Calculated properties

[rev-vdW-DF2] the reaction Ir(cod)(Cp)* → Ir(cyclo[CCHCHCHCH])(cod)* + H* on Ir(111) precovered with 5.6 NH per nm², 1.61 nm² cell, cod: 1,5-cyclooctadiene (remark: the layer has a lower arrangement that the search missed; the layer rearranges into a lower form than its reference; the search may have missed a lower arrangement of the layer): length of the breaking C-H bond in the transition state = 1.50 Å, magnitude of the imaginary frequency at the transition state in the rigid-slab approximation = 725 1/cm, net Bader charge of the adsorbate at the transition state = -0.12 e, ZPE difference between transition state and initial state = -0.17 eV
[rev-vdW-DF2] the reaction CH3CH2OH* → CH3CHOH* + H* on Rh(111) precovered with 1.9 (MeCp) per nm², 1.57 nm² cell: length of the breaking C-H bond in the transition state = 1.54 Å, magnitude of the imaginary frequency at the transition state in the rigid-slab approximation = 883 1/cm, net Bader charge of the adsorbate at the transition state = -0.04 e, ZPE difference between transition state and initial state = -0.18 eV